When Cu$_{3}$GaTi$_{2}$ in Cmmm is calculated with optB88-vdW (remark: doubtful: it includes the strain energy of another functional's geometry), the formation energy is -0.09 eV atom⁻¹.
We ran LDA on B2 MoW in Pm$\bar{3}$m and found that its cell volume per atom is 15.2 Å^3/atom.
We ran r²SCAN on Al$_{4}$ScTa$_{2}$ in I4/mmm and found that its density of states N(E) averaged over approximately E$_{F}$ ± 0.2 eV is 0.366 states/eV per atom.
When L12 Ni3Ge in Pm-3m is calculated with HSE06, the elastic modulus C$_{44}$ is 115.3 GPa, the Poisson's ratio from the Hill-averaged bulk and shear moduli is 0.312, the polycrystalline longitudinal sound velocity is 5.950 km/s, the polycrystalline transverse sound velocity is 3.113 km/s and the Θ$_{D}$ (elastic) is 466.3 K. Experimentally, it has a C44 of 103 GPa (L12).
When MnPt$_{9}$Ta$_{2}$ in P4/mmm is calculated with AM05, the net spin moment is 0.41 μB per atom.
We ran r²SCAN+rVV10 on AgAu$_{2}$In$_{2}$Pd in R3m and found that its density of states N(E) averaged over approximately E$_{F}$ ± 0.2 eV is 0.370 states/eV per atom.
When Ag$_{2}$LiSe$_{4}$Ta in I$\bar{4}$ is calculated with SOGGA, the hole effective mass (harmonic mean over directions) is 0.768 m_e.
We ran PBEsol+SOC on AlK$_{2}$O$_{6}$Ta in P4/mmm (P4/mmm order with 67% unlike pairs) and found that its cell volume per atom is 11.9 Å^3/atom.
We ran PET-OMat-S+D3(BJ) (machine-learned potential) on Ba$_{3}$O$_{24}$Sr$_{5}$Ti$_{8}$ in P4/mmm (+3% biaxial strain in the (110) plane) and found that its strain-induced change in total energy is 21.02 meV per atom and its half-trace of the in-plane stress tensor (compression negative) is 8.651 GPa.
When a 2D sheet of CdCl$_{2}$ is calculated with GGA-PBEsol (remark: doubtful), the hole effective mass (harmonic mean over directions) is 0.997 m_e.
We ran HSE06 on Mo$_{6}$Nb in Fmmm and found that its cell volume per atom is 15.7 Å^3/atom.
When Na5PO4Te in P4/nmm is calculated with MACE-MPA-0 (machine-learned potential) (remark: without LO-TO splitting), the ω$_{max}$(Γ) is 1020 cm-1.
We ran MACE-MPA-0 (machine-learned potential) on Ni$_{2}$SeTeY$_{7}$ in Imm2 (-1% uniaxial strain along [001]) and found that its strain-induced change in total energy is 0.522 meV per atom and its uniaxial normal stress (compression negative) is -0.648 GPa.
When Ga$_{2}$STe in P4/mmm (on the lattice of Al2TeS) is calculated with r²SCAN, the average nearest-neighbour interatomic distance is 2.768 Å and the average Ga-site bond length (6 nearest neighbors) is 2.779 Å.
We ran HSE06 on Ag$_{3}$La$_{2}$Pd in Pmm2 and found that its density of states N(E) averaged over approximately E$_{F}$ ± 0.2 eV is 0.645 states/eV per atom.
We ran r²SCAN on O$_{7}$PbTi$_{2}$Zr in P2$_{1}$/m and found that its cell volume per atom is 13.0 Å^3/atom.
We ran GGA-PBEsol on SrMnAlIn2 in P4/mmm (remark: not the ground state; doubtful) and found that its cell volume per atom is 23.3 Å^3/atom.
We ran PBEsol+D3(BJ)-ATM+SOC on C$_{2}$H$_{5}$PO$_{2}$ in P1 (at 4 GPa) and found that its cell volume per atom is 7.7 Å^3/atom.
We ran r²SCAN+rVV10 on Cs$_{4}$Pd$_{2}$SeTe$_{3}$ in C2/m (Cm order with 0% unlike pairs) and found that its formation energy is -1.00 eV atom⁻¹.
We ran GGA-PBEsol on Cd$_{5}$SeTe$_{4}$ in I$\bar{4}$ and found that its m$_{e}$* is 0.05 m_e.
When Co6PtNi in C2/m (-1.2% uniaxial strain along [100]) is calculated with PET-OMat-S (machine-learned potential), the strain-induced change in total energy is 1.018 meV per atom and the uniaxial normal stress (compression negative) is -2.373 GPa.
When Al$_{2}$As$_{5}$In$_{6}$Sb$_{3}$ in R3m (at 4 GPa) is calculated with SOGGA, the calculated energy gap is 0.00 eV.
We ran HSE06 on Pb$_{3}$Se$_{3}$SnTe in Amm2 and found that its calculated E$_{g}$^dir is 0.208 eV.
When GeI3 in R-3 (+3% biaxial strain in the (10-10) plane) is calculated with GW (G0W0@r²SCAN), the calculated E$_{g}$^dir is 4.173 eV.
When PbSe$_{6}$Sn$_{5}$ in C2/m is calculated with GGA-PBEsol, the cell volume per atom is 26.7 Å^3/atom.
When C$_{4}$Ti$_{5}$Zr in P3m1 is calculated with MACE-MPA-0 (machine-learned potential), the formation energy is -0.71 eV atom⁻¹.
We ran GGA-PBEsol on Mg2CdHgTe4 in I-4 (-1.5% biaxial strain in the (001) plane) and found that its cell volume per atom is 33.5 Å^3/atom.
When alpha-SnSe in Pnma is calculated with SG4, the hole effective mass (harmonic mean over directions) is 0.287 m_e. Experiment gives it a hole mass of 0.15 m_e (orthorhombic, distorted NaCl).
We ran rev-vdW-DF2 on Ge$_{3}$Se$_{2}$Te in P3m1 and found that its elastic modulus C$_{33}$ is 43.06 GPa, its elastic modulus C$_{44}$ is 31.69 GPa, its Poisson's ratio from the Hill-averaged bulk and shear moduli is 0.227, its polycrystalline longitudinal sound velocity is 3.640 km/s, its polycrystalline transverse sound velocity is 2.164 km/s and its Θ$_{D}$ (elastic) is 245.6 K.
We ran GGA-PBEsol on Cu$_{2}$Ga$_{2}$SeTe$_{3}$ in Fmm2 (remark: doubtful: it relaxed to a cell whose proportions differ from the given one's by over 8%) and found that its cell volume per atom is 25.5 Å^3/atom.
When AlGaInSb$_{3}$ in Cm (-1.5% uniaxial strain along [001]) is calculated with GGA-PBEsol, the cell volume per atom is 30.5 Å^3/atom.
When HgMg$_{2}$S$_{4}$Zn in R3m (R3m order with 40% unlike pairs) is calculated with PET-OMat-S (machine-learned potential), the energy per atom referenced to the R3m-ordered phase with 20% unlike pairs is 1.189 meV per atom.